1. the aqueous cleavage of the Si-N bond of Si(NH2)3-NH2 (a cluster model of silicon nitride) by water (helped by H2PO4⁻), 3 further explicit waters, etchant at 1 mol/L, associative path: r2SCAN-D4/SMD//B3LYP-D4 (remark: this method missed its lab check) relative Gibbs energy of intermediate 3 (adduct, 25 °C, separated reactants = 0) 3.2 kJ/mol, G_rel of the 4th intermediate (adduct, 25 °C, separated reactants as reference) 2.6 kJ/mol, ΔG of the fifth intermediate (adduct) vs. separated reactants at 25 °C -17.4 kJ/mol, Gibbs free energy of intermediate 6 (adduct) relative to the separated reactants at 25 °C -62.0 kJ/mol, Gibbs energy of the sixth transition state relative to the separated reactants (Si-O breaks and H transfer, 25 °C) -2.0 kJ/mol, ΔG(INT7) vs. separated reactants (adduct, 25 °C) -62.0 kJ/mol